Zr(NEtMe)4 adsorbed on α-cristobalite SiO2(101) with 4.9 single silanols per nm², coverage 0.61 per nm², reacted: ZrC12H34N4 (with H2 from the surface, on O)
functional: RPBE-D3//r2SCAN+rVV10
remark: the same calculation in r2SCAN+rVV10 missed its lab check; other products may be lower
reactive adsorption energy from the gas (negative if exothermic): -2.76 eV

clean p(2×2) Si(100) with tilted (buckled) surface dimers and adsorbed SiHCl3, coverage 0.85 per nm², reacted: split into SiHCl2 (on Si) and Cl (on Si), 1 Si-Cl bond opened
functional: RPBE-D3//r2SCAN+rVV10
remark: the same calculation in r2SCAN+rVV10 missed its lab check; other products may be lower
reactive adsorption energy from the gas (negative if exothermic): -2.20 eV

SiH3Cl on an a-HfO2 surface with an OH density of 6.7 nm⁻², coverage 0.84 per nm², reacted: split into SiH3 (on O) and Cl (on Hf), 1 Si-Cl bond opened
functional: r2SCAN+rVV10
remark: not checked against measurements; one small patch, and a learned potential made the glass; other products may be lower
reactive adsorption energy from the gas (negative if exothermic): -1.58 eV

SiMeCl3 adsorbed on bare W(110), coverage 0.88 per nm², reacted: split into SiCH3 (on W) and 3 × Cl (on W), 3 Si-Cl bonds opened
functional: rev-vdW-DF2
remark: the same calculation in r2SCAN+rVV10 missed its lab check; other products may be lower
reactive adsorption energy from the gas (negative if exothermic): -4.77 eV